Crystal, Symmetry, Theory, Result, lab value
tetragonal Cu2ZnBr4, "I-42m, tetragonal", HSE06, total magnetic moment per atom 0.00 μ_B/atom, -
monoclinic NaTcO(PO4), "C2/c, monoclinic", HSE06, total magnetic moment per atom 0.00 μ_B/atom, -
CsCa2Au2, I4/mmm, PBE, total magnetic moment per atom 0.00 μ_B/atom, -
LiVO(PO4), Pnma, r2SCAN+U, total magnetic moment per atom 0.00 μ_B/atom, -
rhombohedral PtZrSe2S2, "R-3m, rhombohedral", r2SCAN+rVV10, ΔE vs. competing phases 9 meV/atom, -
monoclinic Th2C2Br, "C2/m, monoclinic", PBE, total magnetic moment per atom 0.00 μ_B/atom, -
orthorhombic hafnium diphosphide, "Pnma, orthorhombic", r2SCAN, density ρ 8.11 g/cm3; atomisation energy per atom 5.39 eV/atom; total DOS at the Fermi energy 0.11 per eV per atom, density = 8.165 g/cm³ (X-ray)
trigonal RaSn2, "P-3m1, trigonal", r2SCAN, density ρ 6.19 g/cm3; ΔE vs. competing phases 104 meV/atom; atomisation energy per atom 3.17 eV/atom, -